Computed values

With DD-PBE0 on HSE06 geometries, we obtain for the F_O-H_i complex in o-HfO2 (Pca21, orthorhombic) (charge -1, spin 1/2, on the O site with 3 Hf at a mean 2.10 Å, about C1 symmetry, nucleus: O with 3 Hf at 2.07 to 2.15 Å, 2.07 Å from the atom with the most spin) (remark: this charge is never the stable one; the electron may be partly the host's own) a ¹⁷O hyperfine coupling (Axx + Ayy + Azz)/3 of -10.7 MHz, a uniaxial hyperfine constant b of the oxygen-17 nucleus (A∥ = a + 2b) of -5.35 MHz, an electric quadrupole interaction constant eQV_zz/h of O-17 of 1.88 MHz and a spin-up minus spin-down electron count in the atom's Voronoi cell of 0.068 electrons.